First-principles data

We ran DFT-HSE06 on YLu3O6 (#12) and found that its calculated least direct gap is 5.66 eV.